Calculations on a Cl atom (bonded to B; accepting an H bond from N; one of 2 alike) of intact adsorbed BCl3 on aminated m-HfO₂(001) with 3.8 bridging NH₂/nm² and 3.8 bridging OH/nm² (coverage 0.95 per nm²) with HSE06 ΔSCF on r2SCAN+rVV10 geometries (remark: its lab check passed, but had no case like this; the surface is metastable, as it has a lower form) yield a core-level Cl 2p3/2 binding energy (from the vacuum level of the adsorbate-free surface, calibrated to one measured line) of 203.50 eV.
Calculations on an O atom (bonded to 1 In, 1 Ga and 1 Zn; 2.55 Å from the defect) at interstitial H (charge -1; as a hydroxyl; nearest metals Zn at 2.4 Å, Zn at 2.4 Å, Zn at 2.4 Å, Ga at 2.6 Å and In at 2.7 Å) in amorphous InGaZnO_x (In/Ga/Zn molar ratio 1/3/2) with r2SCAN (remark: not checked against measurements; a learned potential made the glass; metals trap two of the electrons, and in HSE06 such forms are almost never as stable as charge +1; includes a lasting rearrangement of the glass; without the cell's charged background, about 0.2 eV higher per unit of positive charge; with the core hole its sign may differ) yield an initial-state O 1s binding-energy shift (relative to its element's mean in the defect-free film) of -0.16 eV and an initial-state O 1s binding-energy shift (relative to the same atom without the defect) of -0.01 eV.
With r2SCAN, we obtain for the B-Cl pair (B_Si–Cl_C) in 4H-silicon carbide (4H polytype, charge +1, C1 symmetry, atom: the defect's B, with 3 C as neighbours) a single-atom (Einstein) wavenumber (stiffest axis, with all other atoms held) of 743 cm-1, a single-atom (Einstein) wavenumber (middle axis, with all other atoms held) of 727 cm-1 and a single-atom (Einstein) wavenumber (softest axis, with all other atoms held) of 561 cm-1.
Calculations on an O atom (bonded to 1 In, 1 Ga and 1 Zn at 1.81 to 2.11 Å) (the lower in coupling of 2 such) in amorphous InGaZnO_x (In/Ga/Zn molar ratio 1/2/1) (defect-free, quenched sample 7) with r2SCAN with semicore states (remark: such values missed their lab check; a learned potential made the glass) yield a quadrupole coupling C_Q of ¹⁷O of -3.64 MHz.